Simulation summary

Crystal & Symmetry & System & experiment & Theory & Calculated smallest direct gap [eV] \\
\hline
zinc-blende ZnSe & F-43m & - & band gap = 2.58 eV (sphalerite, at Γ) & GW (G0W0@PBEsol) & 2.331 \\
rhombohedral Al$_{2}$ScInN$_{4}$ & R3m & - & - & DFT (PBE) & 2.462 \\
monoclinic Cs$_{3}$BrI$_{2}$ & C2/m & pressure: 3 GPa & - & PBE0@PBE & 5.612 \\
hexagonal MgIn$_{2}$SiO$_{6}$ & P$\bar{6}$m2 & - & - & hybrid DFT (HSE06) & 1.802 \\